Calculated properties

Task: estimate the r²SCAN+rVV10 result for the etch step (*Si)2(*SiH)SnH + H2O2(g) → (*Si)(*SiH)SnH(OH) + *Si(OH) (H2O2 breaking the Sn-Si back bond; Sn in place of the reacting Si atom) on Si(100)-2×1 with the dangling bond of every dimer atom saturated by one H (1.18 nm² surface cell).
Answer: newly formed Sn–O bond distance in the product state 2.31 Å and newly formed Si–O bond distance in the product state 1.71 Å